Calculated properties

At the GGA-PBE level, Nb₂AlC MAX phase (112̄0) (7.8 Å film) shows a specific surface energy of 2.6 J/m^2.

At the PET-MAD-S 1.6 (machine-learned potential) level, Cd1 Hg1 Te2 (112̄0) (R3m, no. 160) (7.1 Å film) shows a specific surface energy of 0.3 J/m^2.

At the WC level, the (001) face of karrooite (MgTi₂O₅) (10.0 Å film) (remark: doubtful: it includes the strain energy of another functional's geometry) shows a specific surface energy of 1.4 J/m^2.

At the GGA-PBE level, matlockite-type BaFCl (100) (8.9 Å film) shows a specific surface energy of 0.4 J/m^2.

At the DFT-LDA level, the (001) surface of CdSbS2Cl (Pnma) (6.4 Å film) shows a specific surface energy of 0.5 J/m^2.

At the CHGNet 0.3.0 (machine-learned potential) level, orthorhombic Ag₃Sn (100) (9.6 Å film) shows a specific surface energy of 0.3 J/m^2.

At the DFT-LDA level, In3 Pd2 (101̄0) (P3̄m1, no. 164) (12.0 Å film) (remark: doubtful: it includes the strain energy of another functional's geometry) shows a specific surface energy of 1.4 J/m^2.

According to r²SCAN, the (100) surface of ScNi2Si2 (I4/mmm) (7.6 Å film) (remark: doubtful: it includes the strain energy of another functional's geometry) has a specific surface energy of 2.1 J/m^2.